tetragonal KRbH2 in P4/mmm; GGA-PBE; mixing energy relative to RbH and KH in the Fm-3m structure 8.801 meV/atom